The complex formed by substitutional Y on the Hf site and substitutional Y on the Hf site (Y_Hf–Y_Hf) in HfO2 (Pca2_1) was studied in HSE06 (remark: the host may rearrange around Y_Hf–Y_Hf(+1)), where its net spin moment (charge +1) equals 1 μB. Nb on Zr's site next to a vacancy of Zr in monoclinic ZrO2 (P21/c) was studied in HSE06 (remark: the host may rearrange around Nb_Zr–v_Zr(0)), where its net spin moment (charge 0) equals 1 μB. Within HSE06, As on Si's site next to Cl on C's site in 4H-SiC (P63mc) is found to have a net spin moment (charge +3) of 1 μB, a net spin moment (charge +2) of 0 μB, a net spin moment (charge +1) of 1 μB, a net spin moment (charge 0) of 0 μB and a net spin moment (charge -1) of 1 μB.